Calculated properties

[DD-RSH-CAM] KAlS2 in C2, Zn substituting for Al (site 2 of 2), 1 in 8: calculated widest band gap in the vicinity of the Fermi level = 3.567 eV, net magnetic moment of the simulation cell (spin only) = 1 μB, largest local spin magnetic moment μ_spin = 0.284 μB